bare wurtzite ZnO(10-10), ligand transfer O* + CH3COCl → O-CO(CH3)* + Cl*, which hands Cl to a top Zn atom (originally bonded to 3 O), 1.34 nm² cell | r2SCAN+rVV10 | d(Cl–Zn) of the new bond in the product: 2.40 Å | d(C–O) of the new bond in the product: 1.30 Å